According to r2SCAN+rVV10, the etch step (*Ge)2GeBr2 + H2O(g) → (*Ge)GeBr2(OH) + *GeH (H2O breaking the Ge-Ge back bond; once the site has reacted with 1 Br2) on Ge(100)-(2×1), with one Br on each dimer atom (1.28 nm² cell) (remark: includes the strain of a crowded layer; one ligand starts as a bridge to another atom; other bonds change too) has a ZPE correction to the reaction energy (separated reactants → product) of 0.00 eV.